DFT results

| Crystal | System | Method | Mean bond length from W to the ligand's O [Å] | Mean bond length from W to oxo [Å] | Number of hydrogen bonds donated to the outer waters | Number of hydrogen bonds accepted from the outer waters |
|---|---|---|---|---|---|---|
| WO3(H3SiO4)⁻ (aq) | tetrahedral, singlet, ligand bound by 1 O, protonated at O ×3; ligand, in any protonation state: silicate | B3LYP-D4/C-PCM with 12 explicit outer waters | 1.877 | 1.767 | 3 | 7 |